| Compound | Space group | Case | Functional | Remark | Result |
|---|---|---|---|---|---|
| a shorted capacitor of polar (Pca21) HfO2 (001) between Ti-ended TiN(111) electrodes | - | 8 cation planes thick, rock-salt TiN strained to fit the film, abrupt single-domain model, polarization counted from cubic fluorite, with 1/2 O added and 1/2 H added for each outermost cation at its top interface, polarized away from the top interface | LDA on r2SCAN+rVV10 geometries | the same calculation in HSE06 missed its lab check | n-type SBH (polarization away from the interface) 0.89 eV; electron barrier height for polarization directed toward the interface 1.04 eV; φBp at the interface where P points from the electrode into the film 3.42 eV; p-type Schottky barrier with polarisation pointing towards the interface 3.27 eV |
| C on O's site with added H near the interface of amorphous Al2O3 on bixbyite In2O3(001) | - | 0.4 Å into the amorphous Al2O3 from interface 1 | HISS | one site in one model; the defect moves or rebonds away from this site; the passivant doesn't stay bonded at the defect; a nearby site is lower; a lower state of another sort isn't counted; includes a wider rearrangement of the stack; an unsure charge correction; its depth differs with its charge; not checked against measurements | H binding energy Eb (vs. free atom, EF at the bixbyite In2O3 VBM, positive = bound) 6.06 eV; H removal energy referenced to the free atom at EF = (Ec + Ev)/2 of bixbyite In2O3 (positive if bound) 4.29 eV |
| F-terminated m-HfO2(-111) (18.3 F nm⁻²) | - | C atom (bonded to 3 H and Al; one of 2 alike) of intact adsorbed AlMe2Cl, at a coverage of 0.76/nm² | r2SCAN on r2SCAN+rVV10 geometries | the surface is metastable, as it has a lower form; a bond of the surface opens | Bader effective charge of carbon in the ground state -0.77 e; net Bader charge of the core-ionized carbon atom, core-hole charge included -1.40 e; gain in QTAIM electron population of the adsorbate due to the core hole (exaggerates the charge transfer) 0.08 |
| reaction Ru(acac)3(g) + 27/10 SiH4(g) → Ru(s) + 27/10 SiH3OC(CH3)(CHC(CH3)(O))(g) + 3/10 CO2(g) + 6/5 CH4(g) | - | acac: acetylacetonate | optB88-vdW//rev-vdW-DF2 | this method missed its lab check, putting depositions too far uphill | reaction energy without zero-point or thermal corrections -2.36 eV; reaction free energy at 200 °C with each gas at 1 bar -2.78 eV; reaction free energy at 300 °C with each gas at 1 bar -2.91 eV; reaction free energy at 400 °C with each gas at 1 bar -3.04 eV |
| vapor-phase conversion of RuF5 to Ru(N(CH3)2)F4 by ligand exchange with SiH3N(CH3)2 (byproduct SiH3F) | - | - | transition-state theory with Eckart tunneling on PBE0-D3(BJ)//ωB97X-D3(BJ) | not checked against measurements; in ωB97M-V at 300 °C it's limited by collisions, so only an upper bound; needs a change of spin, so may be far slower; overstated, as the saddle lies below the reactants | log10 k at 100 °C (quartet path, high-pressure limit, k in cm³ molecule⁻¹ s⁻¹) -9.5; log10 k at 200 °C (quartet path, high-pressure limit, k in cm³ molecule⁻¹ s⁻¹) -9.5; log10 k at 300 °C (quartet path, high-pressure limit, k in cm³ molecule⁻¹ s⁻¹) -9.4; log10 k at 400 °C (quartet path, high-pressure limit, k in cm³ molecule⁻¹ s⁻¹) -9.4 |
| α-cristobalite SiO2(101) with 4.9 single silanols per nm² | - | band of the torsion of OH bonded to Ta (mixed with the Ta-O stretch of OH bonded to Ta; the higher in wavenumber of 2 such; one mode per cell) at the reacting site before the step Ta-O-H* + HfCl4 → Ta-O-HfCl3* + HCl (earlier: TaCl5 binds at O-H and loses Cl as HCl, then H2O replaces the grafted group's Cl with OH, releasing HCl (four times)), 1.6 nm² cell | r2SCAN+rVV10 | less sure, as it couples to atoms that were held | assigned motion's contribution to the vibrational band 52 % |
| reaction MoOCl4(g) + 3 SiH3N(CH3)2(g) → MoSi2(s) + SiCl4(g) + 3 CH3NCH2(g) + 5 H2(g) + H2O(g) | - | - | ωB97M-V with measured sublimation enthalpies and rev-vdW-DF2's formation energy of the solid | this method missed its lab check | ΔrH(298 K) -1.93 eV |
| amorphous Ga-Zn mixed oxide with a molar Ga-to-Zn ratio of 1:1 | - | O atom (bonded to 2 Ga and 1 Zn; 3.69 Å from the defect) at interstitial H (charge +1; as a hydroxyl; nearest metals Ga at 2.4 Å, Zn at 2.4 Å, Ga at 2.7 Å, Ga at 2.7 Å and Zn at 2.9 Å) | r²SCAN | such values missed their lab check; a learned potential made the glass; includes a lasting rearrangement of the glass | ¹⁷O quadrupole coupling C_Q (eQV_zz/h) 5.77 MHz; electric-field-gradient (EFG) asymmetry η 0.43 |
| amorphous oxide with a metal composition of In:Ga:Zn = 3:2:1 | - | O atom (bonded to 2 In and 2 Ga; 3.27 Å from the defect) at an O vacancy with one H 3.5 Å away (charge -1; as H on metal; the missing O was bonded to 1 Ga and 3 Zn; the metals nearest to the vacant site are Zn at 1.5 Å, Ga at 1.7 Å, Zn at 2.0 Å, In at 3.3 Å and Ga at 3.5 Å) | r²SCAN | such values missed their lab check; a learned potential made the glass; metals trap two of the electrons, and in HSE06 such forms are almost never as stable as charge +1 | ¹⁷O quadrupole coupling C_Q (eQV_zz/h) -1.72 MHz; electric-field-gradient (EFG) asymmetry η 0.59 |
| MoO2(C5H7O2)2 on the Mo(110) surface precovered with 4.6 O per nm² | - | 1.75 nm² cell, acac: acetylacetonate | RPBE//rev-vdW-DF2 | the same calculation in rev-vdW-DF2 missed its lab check on clean surfaces; an adsorbed state may be short-lived | E_ads − E_ads(clean surface), positive if weaker 0.73 eV |
| amorphous In-Zn mixed oxide with a molar In-to-Zn ratio of 2:1 | - | O atom (neighbours Zn at 1.90 Å (which has 4 O), In at 2.18 Å (5 O), In at 2.22 Å (6 O), In at 2.40 Å (6 O)), pristine, quenched model 7, 1 eV broadening, energies calibrated against the measured ZnO peak | LAK with a full core hole on r2SCAN geometries | not checked against measurements; a learned potential made the glass | oxygen K-edge photoabsorption cross section at peak 1 of 4 0.97 Mb; absolute height of the 2nd of 4 peaks in the oxygen K-edge absorption spectrum 0.83 Mb; σ_abs at the 3rd of 4 O K-edge peaks 0.44 Mb; absolute height of the 4th of 4 oxygen K-edge XAS peaks 0.35 Mb |
| bare AlN(10-10) | - | band of the symmetric Si-C stretch of CH3 bonded to Si (mixed with the antisymmetric Al-N stretch of N bonded to three Al and Si; the lower in wavenumber of 2 such; one mode per cell) at the reacting site after the step SiMe3(NMe2) → SiMe3* + NMe2*, 0.9 nm² cell | r2SCAN+rVV10 | the product may have lower forms | harmonic frequency 647 cm^-1; harmonic wavenumber ν̃ of the deuterated analogue (D instead of H) 598 cm^-1 |
| RuAl (ruthenium monoaluminide) | Pm-3m | step running along the [1-11] direction on the (110) facet, no reconstruction, monolayer-high | RPBE on rescaled PBEsol geometries | not checked against measurements; not resolved from the numerical error | step interaction parameter A (E_int/L = A/w² for step length L and terrace width w) -77 meV Å |
| wurtzite GaN | P63mc | Al on Ga's site next to Ca on Ga's site, charge -1 | r²SCAN | - | Bader atomic charge at a single N site (distance to defect centre: 1.2 Å) -1.88 e; Bader atomic charge at a single N site (distance to defect centre: 2.4 Å) -1.81 e; Bader atomic charge at a single N site (distance to defect centre: 2.5 Å) -1.80 e; Bader atomic charge at a single Ga site (distance to defect centre: 2.7 Å) 1.60 e; ⟨q_Bader⟩ over 2 N atoms at 2.8 Å from the defect centre -1.67 e; Bader atomic charge at a single Ga site (distance to defect centre: 2.8 Å) 1.60 e |
| clean (111) surface of iridium | - | loss peak (mostly the umbrella of CH3 bonded to Si) in the infrared difference spectrum (after less before, reacting groups only, field normal to the surface, 20 cm-1 line width) of the step Cl* + SiMe3* → SiMe3Cl (earlier: SiMe3Cl dissociates at its bond to Cl), in-plane cell area of 1.0 nm² | r2SCAN+rVV10 | not checked against measurements; the product may have lower forms | loss of infrared intensity per cell, expressed as that of a single line of equal height 3.8 km/mol |
| the reaction SiI2(CH3)2* → SiI(CH3)2* + I* on Cu(111) | - | - | non-spin-polarized r2SCAN+rVV10//rev-vdW-DF2 in VASP | the same calculation in rev-vdW-DF2 missed its lab check; these minima needn't be the lowest | forward barrier height from the neighbouring reactant-side minimum to the transition state 0.426 eV; reverse barrier from the local minimum just after the transition state 2.010 eV |
| amorphous Al2O3 with 7.2 OH per nm² | - | C atom (bonded to H and 2 C; one of 5 alike) of intact adsorbed SiPh(OMe)3, coverage 0.45 per nm² | HSE06 ΔSCF on r2SCAN+rVV10 geometries | its lab check passed, but had no case like this; one small patch, and a learned potential made the glass; the surface is metastable, as it has a lower form | C 1s binding energy (referenced to the vacuum level of the adsorbate-free surface, calibrated to one measured line) 290.27 eV |
| a 3-atom Mg cluster on bare C54-TiSi2(001) | - | lowest heaped or upright form | r2SCAN+rVV10 | the thin slab distorts; the surface is metastable, as it has a lower form | shortest Mg-Mg distance in the cluster 3.05 Å; shortest distance to a surface Si atom 2.68 Å; qB(cluster) 1.82 e; sum of the Hirshfeld spin moments of the cluster atoms 0.6 μB; binding energy of the cluster to the surface, relative to the free cluster in the same frozen geometry (positive if bound) 2.86 eV |
| molybdenum at the coincidence interface of copper (111) with silicon-terminated 3C-SiC(111) | - | most energetically favourable site, 1 impurity atom per 0.72 nm², cell matching 13:9, misorientation 13.9°, strain on SiC -1.4%/-1.4% | r²SCAN | an idealized interface, with no sites tried inside the SiC | distance from the Mo solute to the nearest C atom 2.46 Å; distance from the Mo solute to the nearest Cu atom 2.56 Å; distance from the Mo solute to the nearest Si atom 2.57 Å; QTAIM charge of the Mo solute 0.52 e; Hirshfeld-partitioned magnetic moment of solute Mo 0.00 μB; Voronoi volume VV of solute Mo 12.7 Å3 |
| bare cubic TaN(100), distorted | - | surface Ta atom (bonded to 5 N, and to N of the adsorbate; 0.6 Å below the adsorbate-free surface's top heavy atom) beside intact adsorbed NH3, coverage 0.65 per nm² | PBEsol ΔSCF on r2SCAN+rVV10 geometries | its lab check passed, but had no case like this; the thin slab distorts; the surface is metastable, as it has a lower form; the slab is probably too thin, so it may be 0.4 eV off | Ta 4f7/2 binding energy shift relative to the substrate peak -0.17 eV |
| tungstenite (tungsten disulphide) | P63/mmc | Mo_W–H_i pair, 2H polytype, at the measured lattice, charge 0, Cs symmetry, local vibrational mode: the 3rd highest of 4, a bend or wag of H across its bond to S | r²SCAN | - | fractional contribution of the defect's hydrogen atom to the kinetic energy of the mode 0.97; vibration angle of the defect's H atom with respect to the c-axis 88 ° |
| glassy Nb2O5 | - | reaction Nb-O + HBr → Nb-Br + H-O of one molecule with one Nb-O bond, attack at the Nb of one NbO5 unit, 2.01 Å bond taken as typical, leaving O shared by 2 Nb with a bridging angle of 141° | r2SCAN+rVV10 | a learned potential made the glass; other bonds change too; the molecule splits at another bond first; the attacked bond doesn't fully break | change in zero-point energy on reaction (from the free molecule and the empty glass) 0.15 eV |
| TaSi2 | P6222 | free-standing 1.18 nm diameter [2-1-10] nanowire, 36 atoms per repeat, as Ta12Si24, 300 K, current along the wire | RPBE on rescaled r2SCAN geometries | not checked against measurements; partly reconstructed from the ideal cut | ballistic conductance Gb 2.90 G₀; ballistic conductance normalised to cross-sectional area 0.203 ×10¹⁵ S/m²; ballistic conductance per unit area relative to bulk 0.549; (σ/τ)/(σ/τ)_bulk at equal constant τ 0.242; majority-spin fraction of the ballistic conductance 54 % |
| atom of hydrogen bound to the silicon-terminated (111) face of NiSi2 already covered with 13.0 nickel atoms per square nanometer | - | in-plane cell area 1.15 nm² | rev-vdW-DF2 | this method missed its lab check on clean surfaces | ΔE_form, H2(g) reference -0.13 eV; E_ads − E_ads(clean surface), positive if weaker 0.15 eV |
| Li-substituted ZnTe (F-43m, 3.12% Li occupancy on the Zn site, 5.6×10²⁰ cm⁻³) | - | regular array of uncharged dopant atoms, r2SCAN+rVV10-optimized cell of the undoped host, spin-orbit effects omitted | LAK on r2SCAN geometries | not checked against measurements | undoped-host L-valley offset EL − Ec 0.255 eV; conduction valley shift (EL − Ec)_doped − (EL − Ec)_undoped -0.001 eV |
| the gas-phase ligand exchange Rh(hfac)(CO)2 + BH3 → RhH(CO)2 + BH2OC(CF3)(CHC(CF3)(O)) | - | hfac: hexafluoroacetylacetonate | PBE0-D3(BJ)//ωB97X-D3(BJ) | not checked against measurements; one step's saddle wasn't found in DFT | enthalpy of the singlet transition state for step 2 of 2 relative to the separated reactants at 298 K -40.9 kJ/mol |
| 3C-carborundum | F-43m | Cu_Si, 3C polytype, charge -2, spin 1/2, about C1 symmetry, nucleus: C with 3 Si at 1.81 to 1.83 Å and 1 Cu at 2.02 Å, 2.02 Å from the atom with the most spin | HSE | - | A_iso(¹³C) 25.1 MHz; b(¹³C) (where A∥ = a + 2b) 10.4 MHz; ∫(ρ↑ − ρ↓) dV over the atom's Voronoi cell 0.102 electrons; integrated s spin density inside the atomic PAW sphere 0.005 electrons; net p-electron spin within the atom's projector augmented-wave sphere 0.054 electrons |
| gas-phase ligand-exchange reaction SnCl2 + GeH4 → SnHCl + GeH3Cl | - | - | transition-state theory with Eckart tunneling on PW6B95-D3(BJ)//ωB97X-D3(BJ) | not checked against measurements | log10 of the bimolecular rate constant in cm³/(molecule·s) at 100 °C (high-pressure limit) -26.0; log10 of the bimolecular rate constant in cm³/(molecule·s) at 200 °C (high-pressure limit) -23.3; log10 of the bimolecular rate constant in cm³/(molecule·s) at 300 °C (high-pressure limit) -21.5; log10 of the bimolecular rate constant in cm³/(molecule·s) at 400 °C (high-pressure limit) -20.2 |
| NiSi (nickel monosilicide) | Pnma | P_i, preferred site: substitutional P_Si with a Si_Ni antisite and an off-lattice Ni, nearest neighbours of P: 5 Ni, 2 Si | r²SCAN | rough, from a coarse k-mesh | V_rel 17.6 Å3 |
| bare MgO(100) | - | ordered monolayer of the thiol C10H5F17S (R-SH → RS* + H*, R = 1H,1H,2H,2H-perfluorodecyl, H* on a surface anion), 3.79 molecules per nm², 2 per cell | optB88-vdW on rev-vdW-DF2 geometries | this kind of calculation missed its lab check; such changes were mostly too negative; protons moved, so the layer isn't quite the equation's product | work function change upon coating (vacuum level shift, no band bending) 2.10 eV |
| HCl/hexagonal La2O3(0001) at 0.8 HCl nm⁻², from the clean surface | - | surface area of 1.20 nm² per cell | HSE06//r2SCAN+rVV10 | - | shift of the vacuum level from the unmodified surface, relative to the potential deep in the slab 0.43 eV |
| Ce-substituted In2O3 (Ia-3, 6.25% of the In sublattice, dopant concentration 1.9×10²¹ cm⁻³) | - | neutral periodic dopants (6 O neighbours), undoped r2SCAN lattice, 2 site symmetry | r²SCAN | not checked against measurements; another form is close in energy, and other methods may prefer it | direction-averaged linear strain of the lattice at zero stress 0.712 %; dopant-induced linear strain normalized to dopant density 3.73 Å3; computed bandgap shift caused solely by the dopants' lattice strain -0.121 eV |